Calculated properties

Formula & Space group & System & experiment & Method & Remark & Enthalpy of formation [eV/atom] \\
\hline
AuCuNi$_6$ & #10 & - & - & N12 & - & 0.08 \\
Sn$_3$Sr$_4$Si & #25 & - & - & PBEsol & - & -0.65 \\
Ti$_4$PbZnN$_2$ & #187 & - & - & rVV10 & - & -0.94 \\
C$_{10}$H$_7$Cl$_2$NO$_3$S & #2 & - & - & rVV10 & - & -0.31 \\
Nb$_2$VSi$_2$C$_5$ & #156 & - & - & WC & doubtful: it includes the strain energy of another functional's geometry & 0.09 \\
Pt$_5$Rh & #123 & - & - & AM05 & doubtful: it includes the strain energy of another functional's geometry & 0.01 \\
Mo4Pt5Pd & P4/mmm & - & - & MS1 & doubtful: it includes the strain energy of another functional's geometry & -0.33 \\
AgInSe$_2$ & #113 & - & AgInSe2 (I-42d): formation enthalpy = -241.8 kJ/mol, or -0.6265 eV/atom & LDA & doubtful: it includes the strain energy of another functional's geometry & -0.26 \\
Li$_2$UBa$_2$S$_5$ & #12 & - & - & PBEsol & - & -1.72 \\
GaInSc$_2$O$_6$ & #146 & R3 ordered phase, 67% dissimilar pairs & - & PBEsol & - & -2.63 \\
AgSbSn & #166 & - & - & r2SCAN & doubtful: it includes the strain energy of another functional's geometry & 0.16 \\
Ag$_3$Au$_2$ & #166 & - & - & RPA@r2SCAN & - & -0.03 \\
Hg3S2Te & Cc & P1 order & - & r2SCAN & doubtful & -0.18 \\
C$_{18}$H$_{10}$Cl$_2$O$_2$S$_2$ & #14 & - & - & rVV10 & - & -0.20 \\
Ga$_3$In$_5$N$_8$ & #12 & - & - & PBEsol & doubtful: two programs disagree under PBEsol & 0.10 \\
Hg$_5$MgTe$_6$ & #156 & - & - & HSE06 & doubtful: it includes the strain energy of another functional's geometry & -0.40 \\